[LDA] Ru5Sn7 [I4mm], Bi substituting for Sn (site 3 of 3), 14.3% Bi (remark: doubtful: the average over energy may be far from the value at the Fermi level itself, and can even change the other way): D(E) averaged from about 0.4 eV below to about 0.4 eV above EF = 0.734 states/eV per atom
[r²SCAN+rVV10] Ga4Ag6Ca [P-6m2], Au atom occupying an Ag lattice site (10-fold site), sublattice concentration 1/18: D(E) averaged from about 0.4 eV below to about 0.4 eV above EF = 0.340 states/eV per atom
[r²SCAN+SOC] NiBiTe [P3m1], Sb substituting for Bi, 1 in 9: D(E) averaged from about 0.4 eV below to about 0.4 eV above EF = 0.428 states/eV per atom
[LDA] Ir2Hf2La [I4/mmm], neutral native La interstitial, supercell size: 25 atoms: D(E) averaged from about 0.4 eV below to about 0.4 eV above EF = 0.698 states/eV per atom
[r2SCAN] Pd3RhTe6 [R3], In atom occupying a Pd lattice site (site 2 of 3), sublattice concentration 1/12 (remark: doubtful): D(E) averaged from about 0.4 eV below to about 0.4 eV above EF = 0.482 states/eV per atom
[HSE06] Ga9Pt2Ca3 [C2/m], Mg atom occupying a Ca lattice site (16-fold site), sublattice concentration 1/6: D(E) averaged from about 0.4 eV below to about 0.4 eV above EF = 0.252 states/eV per atom
[r²SCAN+SOC] β′-Mg9Si5, Ca atom occupying a Mg lattice site (4-fold site), sublattice concentration 1/18: D(E) averaged from about 0.4 eV below to about 0.4 eV above EF = 0.067 states/eV per atom
[r²SCAN+rVV10] Sn2La6Te3S [P-1], neutral La vacancy (next to 3 Sn and 3 Te), supercell size: 36 atoms: D(E) averaged from about 0.4 eV below to about 0.4 eV above EF = 0.393 states/eV per atom
[HSE06] Al2Ni3Co2 [C2/m]: D(E) averaged from about 0.4 eV below to about 0.4 eV above EF = 0.307 states/eV per atom, spin polarization ratio near the Fermi energy = -18.37 %, highest spin moment of any atom = 2.032 μ_B
[OFR2] Zn3Ni2Rh [P4/mmm], Au atom occupying a Ni lattice site, sublattice concentration 1/8: D(E) averaged from about 0.4 eV below to about 0.4 eV above EF = 0.394 states/eV per atom
[vdW-DF-C09] ZnMgCaGe2 [F222]: D(E) averaged from about 0.4 eV below to about 0.4 eV above EF = 0.326 states/eV per atom
[r²SCAN+rVV10] NbS (niobium monosulfide) [P3m1], Cr atom occupying a Nb lattice site, sublattice concentration 1/18: D(E) averaged from about 0.4 eV below to about 0.4 eV above EF = 0.548 states/eV per atom, spin polarization ratio near the Fermi energy = -1.42 %, total magnetization of the cell = 3.475 μ_B, highest spin moment of any atom = 3.404 μ_B